We ran LAK on r2SCAN geometries on an O atom (bonded to 2 Ga and 1 Zn; 3.54 Å from the defect) at interstitial H (charge +1; as a hydroxyl; nearest metals Ga at 2.3 Å, Ga at 2.7 Å, Zn at 2.7 Å, In at 2.8 Å and Zn at 3.0 Å) in a-InGaZnO<sub>4</sub> model prepared by cooling at 270 K/ps (remark: such values missed their lab check; a learned potential made the glass) and found that its quadrupole coupling C_Q of ¹⁷O is 4.76 MHz.